{"compound": "(112)-oriented La₄Ir surface", "space_group": "I4₁/amd", "method": "GGA-PBEsol", "work function [eV]": 2.62}
{"compound": "(010)-oriented Gd₃Pt surface", "space_group": "Pnma", "method": "r²SCAN", "work function [eV]": 2.63}
{"compound": "(011)-oriented Zr₃FeN surface", "space_group": "Cmcm", "method": "r²SCAN", "work function [eV]": 3.66}
{"compound": "(0001)-oriented NbSeS surface", "space_group": "P3̄m1", "system": "a different cut", "method": "r2SCAN+rVV10", "work function [eV]": 5.92}